{"compound": "GaPdBa4", "space_group": "C2/c", "method": "r2SCAN meta-GGA", "mean Bader basin volume (Ba) [Å³]": 39.1, "mean Bader basin volume (Pd) [Å³]": 37.8, "mean Bader basin volume (Ga) [Å³]": 55.6}
{"compound": "VHf2Ge2", "space_group": "P4/mbm", "method": "r2SCAN meta-GGA", "mean Bader basin volume (Hf) [Å³]": 15.2, "mean Bader basin volume (V) [Å³]": 14.4, "mean Bader basin volume (Ge) [Å³]": 20.9}
{"compound": "Ga3Co", "space_group": "P42/mnm", "method": "r2SCAN meta-GGA", "mean Bader basin volume (Co) [Å³]": 12.9, "mean Bader basin volume (Ga) [Å³]": 16.1}
{"compound": "Sn2IrBa", "space_group": "Cmcm", "method": "r2SCAN meta-GGA", "mean Bader basin volume (Ba) [Å³]": 27.8, "mean Bader basin volume (Ir) [Å³]": 26.5, "mean Bader basin volume (Sn) [Å³]": 26.5}
{"compound": "PdSO4", "space_group": "P42/m", "method": "r2SCAN meta-GGA", "mean Bader basin volume (Pd) [Å³]": 20.0, "mean Bader basin volume (S) [Å³]": 3.5, "mean Bader basin volume (O) [Å³]": 14.6}
{"compound": "V2Ti4Ge3C3", "space_group": "C2/c", "method": "r2SCAN meta-GGA", "mean Bader basin volume (Ti) [Å³]": 9.2, "mean Bader basin volume (V) [Å³]": 9.3, "mean Bader basin volume (Ge) [Å³]": 20.2, "mean Bader basin volume (C) [Å³]": 12.2}
{"compound": "CuNiCa2", "space_group": "R3m", "method": "r²SCAN+rVV10", "mean Bader basin volume (Ca) [Å³]": 24.7, "mean Bader basin volume (Ni) [Å³]": 27.2, "mean Bader basin volume (Cu) [Å³]": 24.4}
{"compound": "C4H8Cl3GaO", "space_group": "P21/m", "method": "r²SCAN+rVV10", "mean Bader basin volume (Ga) [Å³]": 10.4, "mean Bader basin volume (H) [Å³]": 6.5, "mean Bader basin volume (C) [Å³]": 8.6, "mean Bader basin volume (O) [Å³]": 10.9, "mean Bader basin volume (Cl) [Å³]": 33.8}
{"compound": "In3Cu2PtLa3", "space_group": "P-62m", "method": "r2SCAN meta-GGA", "mean Bader basin volume (La) [Å³]": 23.6, "mean Bader basin volume (Pt) [Å³]": 25.9, "mean Bader basin volume (Cu) [Å³]": 22.2, "mean Bader basin volume (In) [Å³]": 24.3}
{"compound": "Bi3Y4As", "space_group": "Cmmm", "method": "r²SCAN+rVV10", "mean Bader basin volume (Y) [Å³]": 17.0, "mean Bader basin volume (Bi) [Å³]": 43.3, "mean Bader basin volume (As) [Å³]": 37.2}
{"compound": "RaSb", "space_group": "P-62m", "method": "r²SCAN+rVV10", "mean Bader basin volume (Ra) [Å³]": 37.7, "mean Bader basin volume (Sb) [Å³]": 55.2}
{"compound": "HoK3Si3O9", "space_group": "Pmn21", "method": "r2SCAN meta-GGA", "mean Bader basin volume (K) [Å³]": 20.5, "mean Bader basin volume (Ho) [Å³]": 13.1, "mean Bader basin volume (Si) [Å³]": 2.8, "mean Bader basin volume (O) [Å³]": 17.8}
{"compound": "SmYb4O10B3", "space_group": "Cm", "method": "r2SCAN meta-GGA", "mean Bader basin volume (Sm) [Å³]": 15.9, "mean Bader basin volume (Yb) [Å³]": 14.7, "mean Bader basin volume (B) [Å³]": 1.7, "mean Bader basin volume (O) [Å³]": 14.9}
{"compound": "SnZnCu4La2", "space_group": "P-3m1", "method": "r2SCAN meta-GGA", "mean Bader basin volume (La) [Å³]": 23.3, "mean Bader basin volume (Cu) [Å³]": 17.7, "mean Bader basin volume (Zn) [Å³]": 18.1, "mean Bader basin volume (Sn) [Å³]": 25.4}
{"compound": "Mn3Al4", "space_group": "C2/m", "method": "r2SCAN meta-GGA", "mean Bader basin volume (Mn) [Å³]": 15.9, "mean Bader basin volume (Al) [Å³]": 13.3}
{"compound": "CoSn2V3(PO4)6", "space_group": "P1", "method": "r²SCAN+U", "mean Bader basin volume (Co) [Å³]": 9.3, "mean Bader basin volume (Sn) [Å³]": 23.3, "mean Bader basin volume (V) [Å³]": 6.9, "mean Bader basin volume (P) [Å³]": 2.8, "mean Bader basin volume (O) [Å³]": 15.1}
{"compound": "Ba3Ga5", "space_group": "Cmcm", "method": "r2SCAN meta-GGA", "mean Bader basin volume (Ba) [Å³]": 30.6, "mean Bader basin volume (Ga) [Å³]": 28.2}
{"compound": "Ti2MgSe4", "space_group": "C2/m", "method": "r2SCAN meta-GGA", "mean Bader basin volume (Mg) [Å³]": 6.0, "mean Bader basin volume (Ti) [Å³]": 10.4, "mean Bader basin volume (Se) [Å³]": 30.2}
{"compound": "GaZn5Au8", "space_group": "I-4", "method": "r2SCAN meta-GGA", "mean Bader basin volume (Au) [Å³]": 20.8, "mean Bader basin volume (Zn) [Å³]": 11.8, "mean Bader basin volume (Ga) [Å³]": 13.5}
{"compound": "Cu2S", "space_group": "Imm2", "method": "r2SCAN meta-GGA", "mean Bader basin volume (Cu) [Å³]": 13.2, "mean Bader basin volume (S) [Å³]": 19.0}
{"compound": "tetragonal ReCsO4", "space_group": "I41/amd", "method": "r2SCAN meta-GGA", "mean Bader basin volume (Cs) [Å³]": 36.2, "mean Bader basin volume (Re) [Å³]": 12.6, "mean Bader basin volume (O) [Å³]": 19.7}
{"compound": "Ga2Ni9Hf", "space_group": "P4/mmm", "method": "r2SCAN meta-GGA", "mean Bader basin volume (Hf) [Å³]": 11.7, "mean Bader basin volume (Ni) [Å³]": 11.7, "mean Bader basin volume (Ga) [Å³]": 11.1}
{"compound": "C26H30N12O8", "space_group": "P-1", "method": "r²SCAN+rVV10", "mean Bader basin volume (C) [Å³]": 8.0, "mean Bader basin volume (H) [Å³]": 4.9, "mean Bader basin volume (O) [Å³]": 17.0, "mean Bader basin volume (N) [Å³]": 15.2}
{"compound": "Pd8Sc2As", "space_group": "P4/mmm", "method": "r2SCAN meta-GGA", "mean Bader basin volume (Sc) [Å³]": 9.9, "mean Bader basin volume (Pd) [Å³]": 17.6, "mean Bader basin volume (As) [Å³]": 14.3}